NaAg2GaF6 (P21/c); r²SCAN; energy spacing of the two uppermost valence bands: 0.00 eV
LaCF (C2/m, no. 12); r²SCAN; average Bader volume of La: 20.2 Å3; average Bader volume of C: 15.2 Å3; average Bader volume of F: 14.3 Å3
SrK8Te6 (I-42m, no. 121); r²SCAN+rVV10; ratio of absorption cross-section to particle volume for a small sphere suspended in water at wavelengths of 400 to 700 nm: 0.71 μm²/μm³; ratio of absorption cross-section to particle volume for a small sphere suspended in water at wavelengths of 700 to 1350 nm: 15 μm²/μm³
MgPd6Cu (P4/mmm); r²SCAN; interband contribution to ε_2 at 3 eV: 9.4; interband contribution to ε_2 at 5 eV: 5.6
TaTl3SeS3 (R3m, no. 160); r²SCAN+rVV10; 11 component of the elastic stiffness tensor in Voigt notation: 36.2 GPa; 12 component of the elastic stiffness tensor in Voigt notation: 18.7 GPa; 13 component of the elastic stiffness tensor in Voigt notation: 25.2 GPa; 33 component of the elastic stiffness tensor in Voigt notation: 34.2 GPa; 44 component of the elastic stiffness tensor in Voigt notation: 16.2 GPa; 14 component of the elastic stiffness tensor in Voigt notation: -5.9 GPa
MgV4O20P4 (P-1, no. 2); r²SCAN+U shifted to the HSE06 gap; long-wavelength limit of the optical refractive index n_∞: 2.13; high-frequency dielectric constant ε_∞: 4.53; real part of the complex refractive index at 589 nm: 2.26; long-wavelength birefringence: 0.241; birefringence Δn at 589 nm: 0.286; optical absorption edge at 1 μm⁻¹ (direct transitions only): 2.60 eV
Hf5ZnIn4 (P4/mmm); r²SCAN; 11 component of the elastic stiffness tensor in Voigt notation: 184 GPa; 12 component of the elastic stiffness tensor in Voigt notation: 62.7 GPa; 13 component of the elastic stiffness tensor in Voigt notation: 83.2 GPa; 33 component of the elastic stiffness tensor in Voigt notation: 152 GPa; 44 component of the elastic stiffness tensor in Voigt notation: 78.8 GPa; 66 component of the elastic stiffness tensor in Voigt notation: 42.1 GPa
Mo2TiScC3 (Cm, no. 8); r²SCAN; volume per atom: 12.2 Å³/atom
PuMnTlCl6 (P-31c, no. 163); r²SCAN+U; nearest-neighbour bond length d(Mn–Cl): 2.56 Å; nearest-neighbour bond length d(Pu–Cl): 2.74 Å; nearest-neighbour bond length d(Tl–Cl): 3.21 Å
GaIr3Zr2 (P63/mmc, no. 194); r²SCAN; interband contribution to ε_2 at 3 eV: 19; interband contribution to ε_2 at 5 eV: 9.2
Ti3Zr2Ge4 (P21/c, no. 14); r²SCAN; density of electronic states at ε_F: 0.61 per eV per atom
SnTe2 (P21/m); r²SCAN+rVV10; nearest-neighbour bond length d(Sn–Te): 2.93 Å; first-neighbor distance r(Te–Te): 3.02 Å